Calculated properties

[transition-state theory on r2SCAN+rVV10] isolated Pd adatom on one pseudomorphic Pd layer grown on Mo(110) (remark: not checked against measurements; the added element's arrangement is assumed): hop frequency per pathway in the easiest direction at 25 °C = 2.8e+06 s⁻¹, hop frequency per pathway in the easiest direction at 100 °C = 4.2e+07 s⁻¹, hop frequency per pathway in the easiest direction at 250 °C = 9.1e+08 s⁻¹, hop frequency per pathway in the easiest direction at 400 °C = 5e+09 s⁻¹
[transition-state theory on RPBE with r2SCAN+rVV10's prefactor] isolated Cu adatom on Ru(0001) whose top layer contains Ni at a fraction of 1/4 (remark: not checked against measurements; the added element's arrangement is assumed): hop frequency per pathway in the easiest direction at 25 °C = 5e+10 s⁻¹
[transition-state theory on r2SCAN+rVV10] isolated Ru adatom on Cu(100) whose top layer contains Mg at a fraction of 1/4 (remark: not checked against measurements; the adatom is metastable, as it's lower once it enters or rearranges the surface; the added element's arrangement is assumed): hop frequency per pathway in the easiest direction at 25 °C = 0.025 s⁻¹, hop frequency per pathway in the easiest direction at 100 °C = 19 s⁻¹, hop frequency per pathway in the easiest direction at 250 °C = 35000 s⁻¹, hop frequency per pathway in the easiest direction at 400 °C = 2.2e+06 s⁻¹
[transition-state theory on r2SCAN+rVV10] a single Rh adatom on W(110) (remark: this method missed its lab check on barriers): hop frequency per pathway in the easiest direction at 25 °C = 0.17 s⁻¹, hop frequency per pathway in the easiest direction at 100 °C = 68 s⁻¹, hop frequency per pathway in the easiest direction at 250 °C = 63000 s⁻¹, hop frequency per pathway in the easiest direction at 400 °C = 2.8e+06 s⁻¹